Calculated properties

When the exit-channel complex of the gas-phase Al(CH3)2Cl + Si2H6 → AlH(CH3)2 + SiH3SiH2Cl ligand exchange (spin multiplicity 1) is calculated with PBE0-D3(BJ)//ωB97X-D3(BJ) (remark: not checked against measurements), the ΔH_298 with respect to the isolated reactants is 45.9 kJ/mol.
We ran PBE0-D3(BJ)//ωB97X-D3(BJ) on the reactant complex of the gas-phase oxidative addition RhCl(PF3)2 + CH3CH2I → Rh(C2H5)ClI(PF3)2 (singlet) (remark: not checked against measurements) and found that its ΔH_298 with respect to the isolated reactants is -106.0 kJ/mol.
We ran r2SCAN-D4//ωB97X-D3(BJ) on the initial complex formed between RhCl(PF3) and NH3 in the gas phase before the oxidative-addition step that yields RhH(NH2)Cl(PF3) (2S+1 = 3) (remark: not checked against measurements) and found that its ΔH_298 with respect to the isolated reactants is -101.2 kJ/mol.
When the reactant complex of the gas-phase ligand exchange Mo(CH2CHCH2)Cp(CO)2 + Zn(C2H5)2 → Mo(C2H5)Cp(CO)2 + Zn(CH2CHCH2)(C2H5) (spin multiplicity 1) is calculated with PW6B95-D3(BJ)//ωB97X-D3(BJ) (remark: not checked against measurements), the ΔH_298 with respect to the isolated reactants is 18.7 kJ/mol.
We ran ωB97M-V//ωB97X-D3(BJ) on the reactant complex of the gas-phase abstraction Rh(acac)3 + OH → Rh(CH3C(O)CHC(CH2)O)(acac)2 + H2O (doublet; acac: acetylacetonate) (remark: not checked against measurements) and found that its ΔH_298 with respect to the isolated reactants is -40.4 kJ/mol.
We ran PBE0-D3(BJ)//ωB97X-D3(BJ) on the reactant complex of the gas-phase reaction Ru(C2H5)Cp(CO)2 + SiCl(OSiH3)3 → RuCpCl(CO)2 + Si(OSiH3)3(CH2CH3) (singlet; second reactant: a molecular model of a chloride; surface modeled: silica) (remark: not checked against measurements) and found that its ΔH_298 with respect to the isolated reactants is -24.9 kJ/mol.
When the initial complex formed between RhCl3 and HCl in the gas phase before the oxidative-addition step that yields RhHCl4 (spin multiplicity 1) is calculated with r2SCAN-D4//ωB97X-D3(BJ) (remark: not checked against measurements; a ground state's spin is unsure), the ΔH_298 with respect to the isolated reactants is -47.8 kJ/mol.
We ran PBE0-D3(BJ)//ωB97X-D3(BJ) on the reactant complex of the gas-phase reaction HfCpCl3 + Si(OSiH3)3 → HfCpCl2 + SiCl(OSiH3)3 (doublet; second reactant: a molecular model of an E′ centre, which is a threefold Si with an unpaired electron; surface modeled: silica) (remark: not checked against measurements; strong spin-orbit coupling is left out) and found that its ΔH_298 with respect to the isolated reactants is -63.2 kJ/mol.
We ran r2SCAN-D4//ωB97X-D3(BJ) on the reactant complex of the gas-phase abstraction Ti(N(CH3)2)4 + CH3 → Ti(CH3NCH2)(N(CH3)2)3 + CH4 (doublet spin state) (remark: not checked against measurements) and found that its ΔH_298 with respect to the isolated reactants is -6.4 kJ/mol.
When the entrance-channel complex of the gas-phase RuCl2(CO)3 + Si2H6 → Ru(SiH3)Cl(CO)3 + SiH3Cl silylation (spin multiplicity 1) is calculated with PBE0-D3(BJ)//ωB97X-D3(BJ) (remark: not checked against measurements), the ΔH_298 with respect to the isolated reactants is -71.4 kJ/mol.
When the reactant complex of the gas-phase abstraction NbF5 + CH3 → NbF4 + CH3F (doublet) is calculated with ωB97M-V//ωB97X-D3(BJ) (remark: not checked against measurements), the ΔH_298 with respect to the isolated reactants is -21.2 kJ/mol.
When the reactant complex of the gas-phase oxidative addition Ru(Me-amd)2(CO) + HCl → RuH(Me-amd)2Cl(CO) (singlet; Me-amd: N,N'-dimethylacetamidinate) is calculated with r2SCAN-D4//ωB97X-D3(BJ) (remark: not checked against measurements), the ΔH_298 with respect to the isolated reactants is -24.0 kJ/mol.
When the reactant-side complex (gas-phase ligand exchange, Nb(CH3)3Cl2 + SiH2Cl2 → Nb(CH3)2Cl3 + SiH2ClCH3) (spin multiplicity 1) is calculated with PBE0-D3(BJ)//ωB97X-D3(BJ) (remark: not checked against measurements), the ΔH_298 with respect to the isolated reactants is -12.5 kJ/mol.
When the product complex of the gas-phase ligand exchange RhCl(PF3)2 + Al(CH3)3 → Rh(CH3)(PF3)2 + Al(CH3)2Cl (singlet) is calculated with PW6B95-D3(BJ)//ωB97X-D3(BJ) (remark: not checked against measurements), the ΔH_298 with respect to the isolated reactants is -182.9 kJ/mol.
When the prereaction complex for SiCl3(CH2CH2CH3)(g) + Si(O)(OSiH3)3(g) → SiCl3(CH2CH2CH2)(g) + Si(OH)(OSiH3)3(g) (doublet; second reactant: a molecular model of a non-bridging oxygen, which is an Si-O radical; surface modeled: silica) is calculated with ωB97M-V//ωB97X-D3(BJ) (remark: not checked against measurements), the ΔH_298 with respect to the isolated reactants is -26.8 kJ/mol.
We ran ωB97M-V//ωB97X-D3(BJ) on the pre-reaction complex of the gas-phase ligand exchange MoF6 + SiH3N(CH3)2 → Mo(N(CH3)2)F5 + SiH3F (spin multiplicity 1) (remark: not checked against measurements) and found that its ΔH_298 with respect to the isolated reactants is -40.0 kJ/mol.
When the exit-channel complex of the gas-phase Ti(CH3)Cl3 + H → Ti(CH3)Cl2 + HCl abstraction (doublet spin state) is calculated with ωB97M-V//ωB97X-D3(BJ) (remark: not checked against measurements), the ΔH_298 with respect to the isolated reactants is -78.3 kJ/mol.
We ran PBE0-D3(BJ)//ωB97X-D3(BJ) on an intermediate in the gas-phase formation of AlH(CH3)2 and AlH2(CH3) from Al(CH3)3 and AlH3 via ligand exchange (singlet state, after bond formation but before bond cleavage) (remark: not checked against measurements) and found that its ΔH_298 with respect to the isolated reactants is -127.7 kJ/mol.
When the product complex of the gas-phase protolysis Rh(C2H4)2Cp + CH3OH → Rh(C2H4)2(CH3O) + CpH (singlet) is calculated with PW6B95-D3(BJ)//ωB97X-D3(BJ) (remark: not checked against measurements), the ΔH_298 with respect to the isolated reactants is 98.9 kJ/mol.
When the pre-reaction adduct of MoO2Br2 and Si(NH2)4 on the gas-phase pathway to MoO(NHSi(NH2)3)(OH)Br2 (singlet; second reactant: a molecular model of an amino group; surface modeled: silicon nitride) is calculated with ωB97M-V//ωB97X-D3(BJ) (remark: not checked against measurements), the ΔH_298 with respect to the isolated reactants is -110.2 kJ/mol.
When the reactant complex of the gas-phase oxidative addition Rh(EtCp)(CO) + NH3 → RhH(EtCp)(NH2)(CO) (spin multiplicity 1) is calculated with PW6B95-D3(BJ)//ωB97X-D3(BJ) (remark: not checked against measurements), the ΔH_298 with respect to the isolated reactants is -116.7 kJ/mol.
We ran ωB97M-V//ωB97X-D3(BJ) on the reactant complex of the gas-phase reaction Al(CH3)3 + Si(OCH3)(OSiH3)3 → Al(CH3O)(CH3)2 + Si(CH3)(OSiH3)3 (singlet; second reactant: a molecular model of a methoxy group; surface modeled: silica) (remark: not checked against measurements) and found that its ΔH_298 with respect to the isolated reactants is -79.4 kJ/mol.
We ran ωB97M-V//ωB97X-D3(BJ) on an intermediate of the gas-phase reaction Hf(MeCp)2(CH3)2 + HOSiH2OSiH2OH → Hf(OSiH2OSiH2OH)(MeCp)(CH3)2 + MeCpH (singlet, whose only reacting bonds are the old H-O and the new Hf-O and the new H-C; path: direct proton transfer from the second OH; second reactant: a molecular model of a pair of neighbouring silanols; surface modeled: silica; MeCpH: 1-methylcyclopentadiene) (remark: not checked against measurements) and found that its ΔH_298 with respect to the isolated reactants is -57.0 kJ/mol.
We ran ωB97M-V//ωB97X-D3(BJ) on the prereaction complex for WCl5(g) + HOSiH2OSiH2OH(g) → W(OSiH2OSiH2OH)Cl4(g) + HCl(g) (doublet; second reactant: a molecular model of a pair of neighbouring silanols; surface modeled: silica) (remark: not checked against measurements; strong spin-orbit coupling is left out) and found that its ΔH_298 with respect to the isolated reactants is -85.9 kJ/mol.